Crystal & Space group & Case & Method & Remark & Surface energy [J/m²] & experimental value \\
\hline
CaRuIrSi2 (1 0 0) & #119 & 4.1 Å film & HSE12s & doubtful: it includes the strain energy of another functional's geometry & 2.11 & - \\
LaAgInGa & F-43m & (110) surface, 12.6 Å film & HSE12+SOC & doubtful: it includes the strain energy of another functional's geometry & 0.72 & - \\
Ca3Mg3In2Ga (10-10) & #189 & 20.6 Å film & DFT (LDA) & doubtful: it includes the strain energy of another functional's geometry & 1.05 & - \\
V5Cr3 (1 1 0) & #123 & 8.2 Å film & DFT-r2SCAN & - & 2.94 & - \\
Hf2Co2Zn (0 1 0) & #71 & 10.3 Å film & DFT (LDA) & doubtful: it includes the strain energy of another functional's geometry & 2.42 & - \\
cadmium oxide (CdO) & #194 & (0001) slab, 7.1 Å film & DFT-HSE06 & - & 0.49 & CdO (Fm-3m): mean surface energy 0.5 J/m² (rough surface enthalpy from heat of dissolution of powder, heat of solution calorimetry) \\
Co3Si & I4/mmm & (100) surface, 3.5 Å film & DFT-r2SCAN & doubtful: it includes the strain energy of another functional's geometry & 2.02 & - \\
Ba2Cu3BiO6 & P4/mmm & (101) surface, 3.7 Å film & DFT-r2SCAN & - & 0.88 & - \\
Rh4InSn6 (0 0 1) & #121 & 14.5 Å film & r2SCAN+SOC & - & 0.98 & - \\
CaAu3Zn3 (0001) & #176 & 4.2 Å film & HSE12 & doubtful: it includes the strain energy of another functional's geometry & 0.82 & - \\
Hf2MoPd & Fm-3m & (110) surface, 4.6 Å film & DFT-PBEsol & - & 2.09 & - \\
Y3Au4Ga2 & C2/m & (001) surface, 7.7 Å film & DFT-HSE06 & doubtful: it includes the strain energy of another functional's geometry & 1.10 & - \\